O3PuSc in #62
functional: r2SCAN+U
ΔH_f: -3.73 eV per atom